Calculated properties

MgO (Fm-3m), Hg on Mg's site, net spin 2 μB at charge +2 and 1 μB at charge +1 by DFT-r2SCAN (remark: one charge would lose its carrier to a band; this method missed its lab check) -> E(2+/+) - E$_{VBM}$ -0.04 eV, E$_{CBM}$ - E(2+/+) 5.74 eV
gallium arsenide (GaAs), Se dopant on an As site adjacent to a C dopant on an As site, charge 0, Cs symmetry, local vibrational mode: the 2nd highest of 3 by DFT-r2SCAN -> harmonic vibrational wavenumber 566 1/cm, vibrational wavenumber in the harmonic approximation using a cell with 64 sites and a single k point 574 1/cm, harmonic wavenumber ν̃ with the defect's carbon-12 atom replaced by carbon-13 545 1/cm
CN(a) → C(a) + N(a) over the Si/Ti-terminated Ti$_{5}$Si$_{3}$(0001) facet by harmonic transition-state theory on r2SCAN+rVV10//rev-vdW-DF2 (remark: the same calculation in rev-vdW-DF2 missed its lab check on barriers; run without spin, with rev-vdW-DF2's change with spin added; the program warned about an electronic state; an adsorbed atom has sunk below the surface) -> 300 °C reverse rate constant per site at unit coverages, log10(k/s⁻¹) -47.7
Pt(111)-(2×2) with 0.25 ML of O in fcc sites, C atom (in C8H10O2Ru; bonded to O and Ru, and to Pt of the surface; one of 2 alike) of the adsorbed product of the step Ru(dmbd)(CO)3 → Ru(dmbd)(CO)2* + CO* (dmbd = 2,3-dimethylbutadiene), θ = 0.94 nm⁻² by RPBE ΔSCF on r2SCAN+rVV10 geometries (remark: its lab check passed, but had no case like this; the program warned about the relaxation's electronic state; the product may have lower forms) -> C 1s binding energy (referenced to the Fermi level, calibrated to one measured line) 285.53 eV
wurtzite-phase ZnO(0001) after fluorination, with 5.6 bridging F per nm², etch step *ZnF2 + HF(g) → *ZnF2-F + H (on 1 O), where F is shared with Zn and Zn (HF splitting its H-F bond), 1.08 nm² surface cell by r2SCAN+rVV10 (remark: the polar slab has an unscreened field) -> change in perpendicular dipole moment per cell from the starting surface to the end of the step (positive towards the vacuum, any evolved gas removed) -0.06 e Å
Ge, substitutional Ru atom, at the measured lattice, charge -1, spin 1/2, about C3v symmetry, nucleus: Ge with 1 Ru at 2.37 Å and 3 Ge at 2.45 Å, 2.37 Å from the atom with the most spin by PBEsol on HSE06 geometries (remark: sensitive to the k-mesh) -> Voronoi spin population of the atom 0.061 electrons
Sb$_{2}$Te$_{3}$, lattice Te atom given an initial recoil energy, tetradymite-type host, struck atom bonded to 3 Sb, 140-atom supercell, 0 K, lattice from r2SCAN+rVV10, kick about 3° from [000-1], 121° from a neighbour bond, straight-line path 2.2 Å from the Sb atom 4.8 Å ahead, one MD trajectory after a 10.9 eV recoil by r2SCAN molecular dynamics -> total number of atoms left in interstitial, off-lattice or antisite positions 2, number of same-species replacements 0.00, final PKA displacement 2.1 Å
ferroelectric orthorhombic HfO$_{2}$, Y dopant on a Hf site adjacent to a C dopant on an O site, global-minimum configuration found for each charge state by DFT-r2SCAN (remark: not checked against measurements) -> lowest diagonal component of the elastic dipole tensor in its principal axes, for charge state -1 and a Fermi level at the valence band edge (positive if it swells the crystal) 7.2 eV, intermediate principal double-force moment of the defect (elastic dipole, positive = expansive), charge -1, Fermi level at the top of the valence band 12.5 eV, largest elastic dipole eigenvalue at charge -1, Fermi energy at the valence-band maximum (positive if the lattice expands) 24.7 eV
amorphous phase of InGaZnO$_{4}$ (270 K/ps quench), O atom (bonded to 2 In and 1 Zn; 3.45 Å from the defect) at an O vacancy with one H 3.5 Å away (charge -1; as H on metal; the missing O was bonded to 1 In and 3 Zn; the metals nearest to the vacant site are In at 1.6 Å, In at 1.8 Å, Zn at 2.0 Å, Zn at 3.6 Å and In at 3.9 Å) by HSE06 on r2SCAN geometries (remark: such values missed their lab check; a learned potential made the glass; metals trap two of the electrons, and in HSE06 such forms are almost never as stable as charge +1; includes a lasting rearrangement of the glass) -> ¹⁷O quadrupolar coupling constant C_Q 3.80 MHz
extra carbon atom in an interstitial position near the Al$_{2}$O$_{3}$/SiC(0001) boundary (4H polytype), depth 5.4 Å into 4H-SiC measured from interface 2, the (000-1) C face of 4H-SiC facing Al$_{2}$O$_{3}$, 1 C and 2 Si bonding partners at charge +2, 4 Si at charge -2 by DFT-r2SCAN (remark: one site in one model; the defect moves or rebonds away from this site; its depth differs with its charge; the same calculation in HSE06 missed its lab check) -> effective correlation energy U for defect charge q = -1 0.06 eV
SiO2 on GaN(1-100), Ga atom (bonded to 3 N at 1.85 to 1.88 Å; 2.3 Å from the defect's centre; 1.0 Å into the GaN from the interface) at a Ga dangling bond (backed by three N) with added H (charge +2; 0.3 Å into the amorphous SiO2 from the interface) in a stack by r2SCAN ΔSCF on HSE06 geometries (remark: atoms' shifts narrowly missed their lab check; one small model of the interface; the passivant doesn't stay bonded at the defect; a bond of the stack has broken; the defect has rebonded away from its first site) -> E$_{B}$(Ga 2p) − ⟨E$_{B}$⟩(Ga 2p inside defect-free GaN) 2.00 eV
rutile-type TiO$_{2}$ with 2 Zn and 4 Ta substituted on the Ti sublattice per 12-formula-unit cell, lowest arrangement found, stress-free, space group Cmmm, the ideal rutile cell's axes a ≤ b by PBEsol on r2SCAN+rVV10 geometries (remark: not checked against measurements) -> average BEC of Zn along a 2.49 e, average Born effective charge of Zn along the b axis 2.49 e, Born effective charge along c averaged over all Zn ions 2.87 e, average BEC of O along a -2.98 e, average Born effective charge of O along the b axis -2.98 e, Born effective charge along c averaged over all O ions -3.25 e
I transfer from adsorbed SiI$_{2}$OCH(CH$_{3}$)$_{2}$ to the Si/Ti-terminated C54-TiSi$_{2}$(131) surface (unit cell with a < b < c) to give SiIOCH(CH$_{3}$)$_{2}$* and I* by rev-vdW-DF2 (remark: not checked against measurements) -> energy of reaction with all species adsorbed separately -1.10 eV
a shorted capacitor of tetragonal (P4mm) PbZr0.5Ti0.5O3 (001) between Ni(001) electrodes, 16 cation planes thick, ending in (Zr,Ti)O2 below and PbO above, ordered alloy, fcc Ni strained to fit the film, single domain, polarized toward the top interface, at the interface that the polarization points away from by r2SCAN+rVV10 (remark: not checked against measurements) -> density of atomic contacts across the interface between film-side O and electrode-side Ni 12.6 per nm², minimum distance between O in the film and Ni in the electrode 1.90 Å, mean separation of film O and electrode Ni atoms in contact across the interface 1.90 Å, density of atomic contacts across the interface between film-side Zr and electrode-side Ni 15.7 per nm², minimum distance between Zr in the film and Ni in the electrode 2.64 Å, mean separation of film Zr and electrode Ni atoms in contact across the interface 3.09 Å
reaction Al(CH3CH(CH2)CH3)2(dmap)* → Al(CH3CH(CH2)CH3)2* + dmap* on Al-terminated Ni2Al3(10-11), dmap: 1-dimethylamino-2-propoxide by rev-vdW-DF2 -> stretched Al-O bond length in the TS geometry (bond breaking) 3.20 Å, absolute value of the transition-state imaginary frequency, frozen slab 69 1/cm, ZPE difference between transition state and initial state -0.01 eV
Mn/Pd(111) (single adatom) by r2SCAN+rVV10 (remark: this method missed its lab check on barriers; the slab's magnetism may be an artefact) -> E$_{a}$ for hopping along the fast-diffusion direction 0.117 eV
cuprite Cu$_{2}$O, O vacancy adjacent to a N dopant on an O site, charge state -1, Cs symmetry, close to C3v by PBEsol at r2SCAN's lattice (remark: the structure may be metastable in r2SCAN) -> mean separation of the defect's nitrogen atom from 4 neighbouring copper atoms 1.803 Å
TS3 structure on the aqueous-phase pathway for Si–O scission of SiF$_{3}$-OSi(OH)$_{3}$ (a molecular model of SiO$_{2}$) by the OH⁻ anion, 2 further explicit waters, etchant at 1 mol/L, associative path; at this point: Si-O breaks and 2 H transfers by ωB97M-V/SMD//B3LYP-D4 -> Wiberg index of the scissile Si–O bond to the leaving group 0.42, IAO partial charge of the central Si 1.93 e, partial charge on the leaving oxygen from intrinsic atomic orbital analysis -0.95 e
substitutional hydrogen on an oxygen site, H_O, in amorphous indium silicon zinc oxide (In:Si:Zn = 3:1:2), site mean by HISS (remark: a learned potential made the glass; not checked against measurements; leaves out levels buried in the valence band, so may be too shallow; some of its traps are shallow in r2SCAN, and may ionise in a larger cell) -> occupied Kohn–Sham defect level relative to the CBM, q = -1 -1.36 eV
added Hf atom in a-ZrB$_{2}$, atom relaxed after insertion at the largest voids, unweighted mean over sites by DFT-r2SCAN (remark: this method missed its lab check; a learned potential made the glass; other atoms move most in some hops; the glass settled further at some sites; single hops understate the barrier to diffusion) -> smallest single-jump activation barrier 4.05 eV, dissolution energy at the saddle point of the lowest-barrier hop, relative to bulk Hf 4.07 eV
Si$_{2}$N$_{2}$O, lattice N atom given an initial recoil energy, sinoite structure, c < b < a, PKA bonded to 3 Si, 200-atom supercell, 0 K, recoil along [-0.36 -1 0.1], 69° from the direction to a bonded neighbor, impact parameter 0.2 Å with the O atom 4.1 Å ahead, single trajectory, PKA energy 17.2 eV by r2SCAN molecular dynamics -> E$_{pot}$(t = 2.92 fs) − E$_{pot}$(perfect crystal) 1.49 eV, E$_{pot}$(t = 3.66 fs) − E$_{pot}$(perfect crystal) 2.11 eV, E$_{pot}$(t = 5.15 fs) − E$_{pot}$(perfect crystal) 3.42 eV, E$_{pot}$(t = 8.31 fs) − E$_{pot}$(perfect crystal) 6.25 eV, E$_{pot}$(t = 11.83 fs) − E$_{pot}$(perfect crystal) 9.17 eV, E$_{pot}$(t = 17.13 fs) − E$_{pot}$(perfect crystal) 11.85 eV
tetragonal iridium oxide (IrO$_{2}$) (P4$_{2}$/mnm, tetragonal), La dissolved, Δμ$_{i}$ ≤ 0 and vacancy E$_{f}$ ≥ 0 as the only bounds on the rich limits, no limits from other compounds by RPBE on r2SCAN geometries (remark: the same calculation in r2SCAN missed its lab check; this route is in doubt) -> Ir-rich equilibrium activation enthalpy of diffusion via V_Ir, with its most stable site as the zero of energy 5.51 eV, activation energy for Ir-vacancy-mediated diffusion at equilibrium under O-rich conditions, referenced to the most stable site 3.69 eV
amorphous Al$_{2}$O$_{3}$ with an areal fluorine density of 7.2 atoms/nm², etch step HBr(g) → Br (on 1 Al) + H (on 1 O), with the surface's O-Al and O-Al parted (HBr splitting its H-Br bond, starting over Al and O), 1.11 nm² surface cell by rev-vdW-DF2//r2SCAN+rVV10 (remark: not checked against measurements; one patch of a glass that a learned potential made; the surface is metastable, as it has a lower form) -> energy change on adsorption of the intact reactant (negative if bound) -0.61 eV
gas-phase ion-pair formation e⁻ + Ga(NHMe)3 → Ga(NHMe)2⁻ + NHMe⁺ (rearranged) + e⁻ by CCSD(T)//ωB97X-D3(BJ) (remark: not checked against measurements) -> thermochemical threshold at 0 K 7.98 eV